Computed values

1. a-InGaZnO4 (low density, 5.24 g/cc), O atom (bonded to 2 In, 1 Ga and 1 Zn; 2.82 Å from the defect) at interstitial H (charge -1; as a hydroxyl; nearest metals In at 2.6 Å, In at 2.6 Å, Ga at 2.7 Å, Ga at 2.8 Å and In at 2.8 Å): HSE06 on r²SCAN geometries (remark: such values missed their lab check; a learned potential made the glass; metals trap two of the electrons, and in HSE06 such forms are almost never as stable as charge +1) ¹⁷O quadrupole coupling constant (C_Q) -1.88 MHz
2. a-InGaZnO (In:Ga:Zn = 4:2:3), O atom (bonded to 2 In and 2 Zn at 1.97 to 2.31 Å), defect-free quenched configuration #4: DFT (r2SCAN) (remark: such values missed their lab check; a learned potential made the glass) ¹⁷O quadrupole coupling constant (C_Q) 2.72 MHz, η (EFG) 0.42
3. amorphous-phase Ga2O3, O atom (bonded to 3 Ga; 3.39 Å from the defect) (the higher in coupling of 2 such) at interstitial H (charge -1; as a hydroxyl; nearest metals Ga at 2.0 Å, Ga at 2.5 Å, Ga at 2.5 Å, Ga at 3.1 Å and Ga at 3.7 Å): HSE06 on r²SCAN geometries (remark: such values missed their lab check; a learned potential made the glass; metals trap two of the electrons, and in HSE06 such forms are almost never as stable as charge +1) ¹⁷O quadrupole coupling constant (C_Q) 5.97 MHz
4. a-InGaZnO (In:Ga:Zn = 3:1:2), O atom (bonded to 2 In and 1 Zn; 3.42 Å from the defect) at interstitial H (charge +1; as a hydroxyl; nearest metals In at 2.5 Å, Zn at 2.5 Å, Zn at 2.5 Å, Ga at 2.7 Å and Ga at 3.0 Å): HSE06 on r²SCAN geometries (remark: such values missed their lab check; a learned potential made the glass) ¹⁷O quadrupole coupling constant (C_Q) 6.31 MHz
5. amorphous In2O3, O atom (bonded to 3 In at 2.05 to 2.11 Å), defect-free, quenched sample 2: r²SCAN with semicore states (remark: such values missed their lab check; a learned potential made the glass) ¹⁷O quadrupole coupling constant (C_Q) 4.95 MHz
6. gallium zinc oxide (amorphous, 1 Ga per 5 Zn), O atom (bonded to 4 Zn; 3.22 Å from the defect) at an O vacancy holding one H (charge +1; as H on metal; the missing O was bonded to 1 Ga and 2 Zn; nearest metals Ga at 1.9 Å, Zn at 2.0 Å, Zn at 2.6 Å, Zn at 2.8 Å and Zn at 2.9 Å): HSE06 on r²SCAN geometries (remark: such values missed their lab check; a learned potential made the glass; includes a lasting rearrangement of the glass; the sign means little, as η is near 1) ¹⁷O quadrupole coupling constant (C_Q) -2.43 MHz
7. a-InGaZnO (In:Ga:Zn = 4:1:1), O atom (bonded to 2 In and 2 Ga at 1.86 to 2.33 Å), defect-free quenched configuration #1: DFT (r2SCAN) (remark: such values missed their lab check; a learned potential made the glass) ¹⁷O quadrupole coupling constant (C_Q) -2.34 MHz, η (EFG) 0.66
8. a-InGaZnO (In:Ga:Zn = 1:3:2), O atom (bonded to 2 Ga and 1 Zn at 1.84 to 2.03 Å), defect-free quenched configuration #7: HSE06 on r²SCAN geometries (remark: such values missed their lab check; a learned potential made the glass) ¹⁷O quadrupole coupling constant (C_Q) 5.46 MHz
9. a-InGaZnO (In:Ga:Zn = 2:1:1), O atom (bonded to 3 In and 1 Ga at 2.07 to 2.20 Å), defect-free quenched configuration #6: HSE06 on r²SCAN geometries (remark: such values missed their lab check; a learned potential made the glass) ¹⁷O quadrupole coupling constant (C_Q) 3.44 MHz
10. indium gallium oxide (amorphous, 1 In per 1 Ga), O atom (bonded to 3 In and 1 Ga at 1.86 to 2.31 Å), defect-free quenched configuration #2: DFT (r2SCAN) (remark: such values missed their lab check; a learned potential made the glass) ¹⁷O quadrupole coupling constant (C_Q) -1.76 MHz, η (EFG) 0.50
11. amorphous In-Ga-Zn oxide (In:Ga:Zn = 1:1:4), O atom (neighbours Ga at 1.90 Å (which has 4 O), Zn at 2.02 Å (5 O), Zn at 2.07 Å (4 O), Zn at 2.10 Å (5 O); 3.96 Å from the defect) at an O vacancy (charge 0; the missing O was bonded to 1 In, 1 Ga and 1 Zn; nearest metals Ga at 1.4 Å, Zn at 1.5 Å, In at 2.8 Å, Ga at 3.3 Å and Zn at 3.5 Å): LAK on r²SCAN geometries (remark: such values missed their lab check; a learned potential made the glass) ¹⁷O quadrupole coupling constant (C_Q) 2.00 MHz, η (EFG) 0.67
12. amorphous In-Ga-Zn oxide (In:Ga:Zn = 2:2:1), O atom (bonded to 3 Ga; 3.86 Å from the defect) at interstitial H (charge -1; as a hydroxyl; nearest metals Zn at 2.3 Å, Ga at 2.4 Å, Ga at 2.4 Å, In at 2.8 Å and In at 2.9 Å): DFT (r2SCAN) (remark: such values missed their lab check; a learned potential made the glass; it may ionize in a larger cell; metals trap two of the electrons, and in HSE06 such forms are almost never as stable as charge +1) ¹⁷O quadrupole coupling constant (C_Q) 4.16 MHz, η (EFG) 0.04
13. amorphous In-Ga-Zn oxide (In:Ga:Zn = 1:2:1), O atom (bonded to 1 In, 2 Ga and 1 Zn; 2.86 Å from the defect) at an O vacancy (charge +2; the missing O was bonded to 2 Ga and 1 Zn; nearest metals Zn at 2.2 Å, Ga at 2.3 Å, Ga at 2.6 Å, Zn at 3.3 Å and Zn at 3.5 Å): DFT (r2SCAN) (remark: such values missed their lab check; a learned potential made the glass) ¹⁷O quadrupole coupling constant (C_Q) -2.26 MHz, η (EFG) 0.34
14. gallium zinc oxide (amorphous, 1 Ga per 2 Zn), O atom (bonded to 1 Ga and 2 Zn at 1.80 to 1.94 Å) (the higher in coupling of 2 such), defect-free quenched configuration #2: DFT (r2SCAN) (remark: such values missed their lab check; a learned potential made the glass) ¹⁷O quadrupole coupling constant (C_Q) 5.29 MHz, η (EFG) 0.30
15. a-InGaZnO (In:Ga:Zn = 1:1:2), O atom (bonded to 1 Ga and 2 Zn at 1.85 to 1.97 Å), defect-free quenched configuration #1: DFT (r2SCAN) (remark: such values missed their lab check; a learned potential made the glass; the sign means little, as η is near 1) ¹⁷O quadrupole coupling constant (C_Q) 4.09 MHz, η (EFG) 0.98
16. a-InGaZnO (In:Ga:Zn = 5:1:3), O atom (bonded to 1 In, 1 Ga and 2 Zn; 3.58 Å from the defect) at interstitial H (charge -1; as a hydroxyl; nearest metals In at 2.4 Å, In at 2.6 Å, In at 2.6 Å, Ga at 2.7 Å and In at 3.0 Å): LAK on r²SCAN geometries (remark: such values missed their lab check; a learned potential made the glass; the structure isn't a minimum in HSE06; it may ionize in a larger cell; metals trap two of the electrons, and in HSE06 such forms are almost never as stable as charge +1) ¹⁷O quadrupole coupling constant (C_Q) -2.08 MHz
17. amorphous In-Ga-Zn oxide (In:Ga:Zn = 5:1:6), O atom (bonded to 2 In and 1 Ga; 3.64 Å from the defect) at an O vacancy holding one H (charge +1; as H on metal; the missing O was bonded to 4 In; nearest metals In at 1.9 Å, In at 2.3 Å, In at 2.3 Å, In at 2.4 Å and In at 3.8 Å): LAK on r²SCAN geometries (remark: such values missed their lab check; a learned potential made the glass) ¹⁷O quadrupole coupling constant (C_Q) 3.44 MHz
18. a-InGaZnO (In:Ga:Zn = 1:3:6), O atom (bonded to 1 In, 1 Ga and 1 Zn; 3.16 Å from the defect) at an O vacancy (charge 0; the missing O was bonded to 4 Zn; nearest metals Zn at 1.6 Å, Zn at 1.7 Å, Zn at 1.8 Å, Zn at 1.9 Å and Zn at 2.7 Å): HSE06 on r²SCAN geometries (remark: such values missed their lab check; a learned potential made the glass) ¹⁷O quadrupole coupling constant (C_Q) 4.03 MHz
19. indium zinc oxide (amorphous, 1 In per 1 Zn), O atom (bonded to 3 In and 2 Zn at 1.98 to 2.57 Å), defect-free quenched configuration #3: DFT (r2SCAN) (remark: such values missed their lab check; a learned potential made the glass) ¹⁷O quadrupole coupling constant (C_Q) -3.13 MHz, η (EFG) 0.38
20. a-InGaZnO (In:Ga:Zn = 3:1:1), O atom (bonded to 2 In, 1 Ga and 1 Zn at 1.97 to 2.15 Å), defect-free quenched configuration #2: HSE06 on r²SCAN geometries (remark: such values missed their lab check; a learned potential made the glass) ¹⁷O quadrupole coupling constant (C_Q) 2.78 MHz